First-principles data

According to EAM (force field), NiAg2 (I4/mmm) has a VRH shear modulus G of 38.75 GPa, a VRH Young's modulus of 104.5 GPa, an elastic tensor component C11 of 176.9 GPa, an elastic tensor component C12 of 65.07 GPa, an elastic tensor component C13 of 101.2 GPa and an elastic tensor component C33 of 141.7 GPa.

At the rVV10 level, AlGa2P3Ge3S3 (P31m, no. 157) (remark: doubtful) shows an electron effective mass m* of 0.29 m_e.

According to r²SCAN+D3(BJ)-ATM, Rb2Cu2SSe (Amm2) (on the lattice of Cs2Cu2SSe) has a total (electronic + ionic) dielectric constant of 8.7.

According to PBEsol, Ga2S2Te (Cc, no. 9) (+3% uniaxial deformation along [100], cell otherwise fixed) (remark: without LO-TO splitting) has a highest Γ-point phonon frequency of 374 cm⁻¹.

According to PBEsol, NaCaLaBr6 (P3, no. 143) has a VRH shear modulus G of 15.08 GPa, a VRH Young's modulus of 39.60 GPa, an elastic tensor component C11 of 51.41 GPa, an elastic tensor component C12 of 22.92 GPa and an elastic tensor component C13 of 30.19 GPa.

According to HSE06, GaAl2B2N5 (Cm) (+1.8% shear strain between [001] and [010]) has a lowest zone-centre optic mode frequency (negative when imaginary) of 183.0 cm⁻¹.

At the r2SCAN level, Cu2ZnSnS2Te2 (Fmm2, no. 42) shows a maximum first-shell bond length around zinc of 2.631 angstrom.

At the HSE06 level, L21 ZrPd2Sn shows a DOS within ~0.2 eV of EF of 0.331 states/eV per atom and a mean carrier speed at the Fermi energy of 5.969 10⁵ m/s.

According to PBEsol, Hf4NbMoC6 (C2/m, no. 12) has a lowest zone-centre optic mode frequency (negative when imaginary) of 110.8 cm⁻¹.

According to r²SCAN+D3(BJ), ordered Mg1.5Zn0.5TiO4 (R-3m, no. 166) has an ε∞ (isotropic average) of 3.831, a n∞ (orientational average) of 1.957 and a Δn (ne − no) of -0.063.

At the PBEsol level, TiCuZnAl (F-43m, no. 216) (remark: doubtful: two programs disagree under PBEsol) shows an electron-phonon coupling parameter of 0.279.

At the PBEsol level, BaHfAs2O8 (C2/m) (at 4 GPa) (remark: without LO-TO splitting) shows a highest Γ-point phonon frequency of 931 cm⁻¹.

According to HSE06, ordered Mo0.25W0.75Se2 (P-6m2, no. 187) has a theoretical direct gap Eg,dir of 1.906 eV.

According to HSE06, Sr2FeO2F2 (I4/mmm, no. 139) (remark: doubtful) has a theoretical Eg of 1.95 eV.

At the PET-OMat-S (machine-learned potential) level, Ni6InSb (P-6m2, no. 187) shows a formation energy per atom of -0.11 eV/atom.

At the PET-MAD-S 1.6 (machine-learned potential) level, ordered RuGe0.2Si0.8 (P4/mmm, no. 123) shows a formation energy per atom of -0.57 eV/atom.

According to Stillinger-Weber (force field), Zn6S2TeSe3 (P1, no. 1) (-0.75% [001] uniaxial strain) has an average volume per atom of 22.8 A^3/atom.

At the HISS level, In6P3AsSb2 (P3m1, no. 156) (-0.5% [1-100] uniaxial strain) shows a theoretical direct gap Eg,dir of 0.335 eV.

According to LDA, montroydite (HgO) (Pnma) (+2% biaxial strain in the (001) plane) has a strain energy of 3.162 meV/atom and an average in-plane normal stress (+ tensile, − compressive) of 1.842 GPa.

At the BLYP level, HfSiC2 (P3m1, no. 156) shows an electron effective mass m* of 0.35 m_e.

According to PBE0-1/3+SOC, HfTi2Pt4P4 (I-42m, no. 121) has a theoretical direct gap Eg,dir of 2.761 eV.

According to HSE06+D3(BJ), Sc4Se3SCl4 (Fmm2, no. 42) (ε_biax = +1% in the (001) plane) has an average volume per atom of 23.6 A^3/atom.

According to PBEsol, Pd5Ag (P4/mmm) has a DOS within ~0.2 eV of EF of 1.639 states/eV per atom, a ħω_p (directional average) of 5.573 eV, a Drude plasma frequency for light polarized in the basal plane of 5.906 eV, a Drude plasma energy ħω_p along the c axis of 4.837 eV, an orientation-averaged ρλ product of 7.319 10⁻¹⁶ Ω m² and a ρ0λ within the basal plane of 6.098 10⁻¹⁶ Ω m².

At the HSE06 level, B3As2Sb (I-4m2, no. 119) (at 5 gigapascals) shows a theoretical Eg of 1.45 eV.

According to PET-OMat-S (machine-learned potential), V6CuAg3 (Amm2, no. 38) has a bulk modulus of 131 GPa.

According to r²SCAN-L, Mo2Co (I4/mcm, no. 140) has an average volume per atom of 14.0 A^3/atom.

At the LDA level, SrCa2Se3 (P-3m1, no. 164) shows a lowest zone-centre optic mode frequency (negative when imaginary) of 90.93 cm⁻¹.

According to PBEsol0+SOC, ordered Cs0.5Rb0.5CdP (P4mm, no. 99) (ε_biax = -0.8% in the (001) plane) has a theoretical direct gap Eg,dir of 1.913 eV, a strain energy of 0.753 meV/atom and an average in-plane normal stress (+ tensile, − compressive) of -0.565 GPa.

At the HSE06 level, Ca4BiSe2I (I4/mmm) shows a theoretical direct gap Eg,dir of 1.854 eV.

At the r2SCAN level, CoCuAl2 (Imm2, no. 44) shows a polycrystalline transverse sound velocity of 3.046 km s⁻¹ and a Debye characteristic temperature from elastic data of 442.9 K.

At the HSE12 level, PdAuO2 (R-3m, no. 166) shows an average volume per atom of 14.2 A^3/atom.

At the r2SCAN level, GaAl5P5As (Cm, no. 8) shows an average volume per atom of 20.9 A^3/atom.